First-principles data

Formula & Space group & Case & Theory & Volume [Å³/atom] \\
\hline
Cu$_2$V$_3$Ta & C2/m, no. 12 & - & PBEsol & 13.3 \\
MgGaZn$_2$ & Pmma, no. 51 & uniaxial strain ∥ [001]: -2% & r2SCAN & 16.3 \\
Zr4Ir4FeCoNi2Al4 & I-42m & +4.5% biaxial strain in the (001) plane & PBEsol & 15.3 \\
InGaAlSb3 & P3m1 & - & SCAN & 30.9 \\